formula  system  theory  remark  position of the 0/-1 defect level above the bixbyite In2O3 valence band maximum [eV]
O vacancy with one extra N atom near the interface between (001)-oriented bixbyite In2O3 and an amorphous Al2O3 overlayer  distance from interface 1 into the amorphous Al2O3: 0.1 Å  TASK  one site in one model; a metastable level in HSE06; the same calculation in HSE06 missed its lab check  1.19